Simulation summary

Crystal & Case & Method & Remark & Energy of the +2/+1 charge transition level above the valence-band maximum of silicon [eV] & Separation of the Si conduction-band bottom from the +2/+1 charge-state transition level, E$_{CBM}$ − ε [eV] & Defect level (+2/+1) above E$_{V}$ of a-SiO$_{2}$ [eV] & CTL (+2/+1) depth below the a-SiO$_{2}$ CBM [eV] & Energy of the +1/0 charge transition level above the valence-band maximum of silicon [eV] & Separation of the Si conduction-band bottom from the +1/0 charge-state transition level, E$_{CBM}$ − ε [eV] \\
\hline
Si vacancy near the interface of SiO2 on Si(001) under 1.5% biaxial tension & 2.1 Å into Si from interface 1, 4-fold Si-coordinated site & HSE06 & one site in one model; a metastable level; the defect moves or rebonds away from this site; includes a wider rearrangement of the stack; this method missed its lab check & 0.20 & 0.67 & 3.71 & 3.76 & 0.06 & 0.81 \\